DFT results

[GGA-PBEsol] MgAg2Sb (Cmcm): enthalpy of formation = -0.17 eV/atom
[r2SCAN meta-GGA] KVTeO6 (C2): enthalpy of formation = -1.85 eV/atom
[r²SCAN+rVV10] Ca2Cu2I (P-6m2): enthalpy of formation = -0.63 eV/atom
[r2SCAN meta-GGA] InS (Pnma): enthalpy of formation = -0.70 eV/atom [experimental value: InS (Pnnm): formation enthalpy -0.7157 eV/atom (298.15 K)]